First-principles data

| crystal | space group | method | formation energy [eV per atom] |
|---|---|---|---|
| CsRbFeBr4 | P-1 | r2SCAN+U+rVV10 | -1.54 |
| SrCaHf2O6 | Pmc21 | DFT (r2SCAN) | -3.64 |
| Li2AcInS4 | I-42m | DFT (r2SCAN) | -1.63 |
| Zr5Si2Te2 | Cmce | DFT (r2SCAN) | -0.98 |
| Ta5Mo | P2/m | DFT (r2SCAN) | -0.05 |
| RbLaSiSe4 | P21 | r2SCAN+rVV10 | -1.51 |
| C14H12ClNO2 | P-1 | r2SCAN+rVV10 | -0.19 |
| V5FeRu2 | I4/mmm | DFT (r2SCAN) | -0.26 |
| CeSBr3 | C2/m | r2SCAN+U | -1.63 |
| Ce3PuO8 | Cmmm | DFT (r2SCAN) | -3.68 |
| SrFe(CO3)2 | P-1 | r2SCAN+U | -2.06 |
| BaSeS | Cccm | r2SCAN+rVV10 | -1.58 |